formula & space group & system & functional & remark & binding energy of the lowest direct exciton [eV] & energy of the lowest bright exciton [eV] & refractive index at 589 nm with excitons & experiment \\
\hline
CaZrF6 & Fm-3m & on the lattice of CaTiF6 & HSE06+BSE & - & 3.577 & 6.737 & 1.481 & - \\
BaSnF6 & R-3m & on the lattice of BaIrF6 & HSE06+BSE & - & 2.070 & 6.265 & 1.595 & - \\
pyrochlore Sc$_{2}$Si$_{2}$O$_{7}$ & - & - & HSE06+BSE & - & 0.796 & 5.104 & 2.066 & Sc2Si2O7 (thortveitite, C2/m): refractive index 1.793 (single crystal, at 589 nm, middle principal value) \\
Cs2ThI2Br4 & C2/m & - & HSE06+BSE & doubtful & 1.481 & 3.503 & 2.044 & - \\